Computed values

formula, symmetry, system, functional, result
InS, Pnnm, As on S's site, "the study of a defect (r2SCAN, against HSE06's band edges)", "defect formation energy (DFE) with EF at the center of the band gap, under defect-favoring growth conditions 1.08 eV"
Cu2In2SeS3, C2, interstitial Mg, "the study of a defect (r2SCAN, against HSE06's band edges)", "defect formation energy (DFE) with EF at the center of the band gap, under defect-favoring growth conditions 2.19 eV; interstitial formation energy at mid-gap (elemental reference) -0.13 eV"
β-MgMoO4, C2/m, Mg on O's site, "the study of a defect (r2SCAN, against HSE06's band edges, with one trapped carrier's self-interaction removed)", "defect formation energy (DFE) with EF at the center of the band gap, under defect-favoring growth conditions 2.75 eV"
rhombohedral InCdPSe, R3m, Ag dopant on an In site, "the study of a defect (r2SCAN+rVV10, against HSE06's band edges)", "defect formation energy (DFE) with EF at the center of the band gap, under defect-favoring growth conditions 2.36 eV"